Computed values

Formula & Space group & Case & Method & Near-Fermi-level density of states (DOS, window half-width ≈ 0.2 eV) [states/eV per atom] \\
\hline
MgRh$_{2}$W & P4/mmm & (110) face, 6.1 Å film & DFT-r2SCAN & 0.622 \\
Hf5MoRu4 & P4/mmm & (101) surface, 12.6 Å film & DFT-r2SCAN & 0.520 \\
N$_{2}$ScZr & R$\bar{3}$m & (10$\bar{1}$0) face, 9.2 Å film & DFT-r2SCAN & 0.342 \\
C$_{4}$Mo$_{3}$W & Pmn2$_{1}$ & (100) face, 5.8 Å film & DFT-r2SCAN & 0.517 \\